DFT results

When *CH2C(C)C(C)CHO → *CH2C(C)C(C)CO + *H over Ru(0001) is calculated with harmonic transition-state theory on RPBE//rev-vdW-DF2, the log10 of the forward rate coefficient in s⁻¹ at 200 °C is 9.0, the log10 of the forward rate coefficient in s⁻¹ at 300 °C is 9.9, the log10 of the forward rate coefficient in s⁻¹ at 400 °C is 10.5 and the log10 of the reverse rate coefficient in s⁻¹ per surface site at 300 °C, for unit coverages of the reacting species is 7.7.